Calculated properties

formula, symmetry, case, functional, result
Pb3HfNb2O9, Cmmm, +0.5% biaxial strain in the (001) plane, WC, density of states within about 0.4 eV of the Fermi energy 0.311 states/eV per atom; elastic strain energy 0.847 meV/atom; mean biaxial stress (tension positive) 1.888 GPa
RbOs2O6, Fd-3m, biaxially strained by +2% in the (001) plane, WC, density of states within about 0.4 eV of the Fermi energy 0.608 states/eV per atom
Mn2CoNi, Pmmm, +1.5% biaxial strain in the (100) plane, WC, density of states within about 0.4 eV of the Fermi energy 1.319 states/eV per atom; spin polarisation in the vicinity of the Fermi level -10.34 %; largest local magnetic moment (spin contribution) 2.560 μ_B
Nb2TaCo3, Cm, -, r²SCAN, density of states within about 0.4 eV of the Fermi energy 0.941 states/eV per atom
W3VS8, Pmm2, "+1.2% shear, axes [001] and [100]", r2SCAN+rVV10, density of states within about 0.4 eV of the Fermi energy 0.221 states/eV per atom
Ge, C2/m, at 1.5 GPa, GGA-PBE, density of states within about 0.4 eV of the Fermi energy 0.413 states/eV per atom
Mo3C2, Pnma, constrained to the Cr3C2 lattice, LDA, density of states within about 0.4 eV of the Fermi energy 0.371 states/eV per atom
Ru3O, P-31c, constrained to the Mo3O lattice, GGA-PBE, density of states within about 0.4 eV of the Fermi energy 1.026 states/eV per atom
PtSb2, P31m, on the lattice of PtBi2, LDA, density of states within about 0.4 eV of the Fermi energy 0.441 states/eV per atom
Fe2Ga, Cmmm, -, GGA-PBEsol, density of states within about 0.4 eV of the Fermi energy 0.858 states/eV per atom; largest local magnetic moment (spin contribution) 1.972 μ_B
Ta2MoWSi8, C222, -, PW91, density of states within about 0.4 eV of the Fermi energy 0.372 states/eV per atom
PtPd7Si4, Pmm2, -, GGA-PBE, density of states within about 0.4 eV of the Fermi energy 0.402 states/eV per atom